Calculated properties

gas-phase dissociative electron attachment e⁻ + NiH(acac) → Ni(acac)⁻ + H, acac: acetylacetonato by B2GP-PLYP-D3(BJ)//ωB97X-D3(BJ) (remark: not checked against measurements) -> 0 K thermochemical limit for the reaction 1.53 eV
TiCl3 on N/Ti-terminated TiN(100) by r²SCAN+rVV10//rev-vdW-DF2 (remark: the same calculation in rev-vdW-DF2 missed its lab check on binding energies) -> harmonic Gibbs free energy of adsorption at 10 Pa and 200 °C -2.16 eV, harmonic Gibbs free energy of adsorption at 10 Pa and 300 °C -1.88 eV, harmonic Gibbs free energy of adsorption at 10 Pa and 400 °C -1.60 eV